Simulation summary

DFT-PBEsol run on Mo₂SeS₃, sheet, -1.6% uniaxial strain along the shortest lattice vector (remark: doubtful) finished: electron effective mass = 0.64 m₀
DFT-PBE run on ZrTaSi₂ (space group Pmc2₁) finished: electronic DOS in a window of about ±0.4 eV centered on the Fermi energy = 0.439 states/eV per atom
AM05 run on C36 NbCo₂ (space group P6₃/mmc) finished: electronic DOS in a window of about ±0.4 eV centered on the Fermi energy = 1.503 states/eV per atom
DFT-PBE run on Y2InGaO6 (space group P-6m2) finished: hole effective mass m_h* harmonically averaged over directions = 1.227 m₀